First-principles data

Pt substituting for Si, plus added H, near the interface of the HfO$_2$/SiO$_2$ stack on Si$_{0.75}$Ge$_{0.25}$(001) strained to Si, 3.1 Å beneath interface 1 in Si$_{0.75}$Ge$_{0.25}$, upper (001) Si$_{0.75}$Ge$_{0.25}$–SiO$_2$ interface by HSE06 (remark: one site in one model; not checked against measurements) → binding energy (positive if bound) relative to interstitial H 6.6 Å into the Si0.75Ge0.25 (Fermi level at the VBM of Si0.75Ge0.25) 1.02 eV, binding energy (positive if bound) relative to interstitial H 6.6 Å into the Si0.75Ge0.25 (Fermi level at mid-gap of Si0.75Ge0.25) 1.72 eV, binding energy (positive if bound) relative to interstitial H 6.6 Å into the Si0.75Ge0.25 (Fermi level at the CBM of Si0.75Ge0.25) 1.42 eV